According to HSE06, tetragonal aluminum oxide (Al2O) (I4_1/amd, no. 141) has a density of states N(E) averaged over approximately E_F ± 0.2 eV of 0.024 states/eV per atom.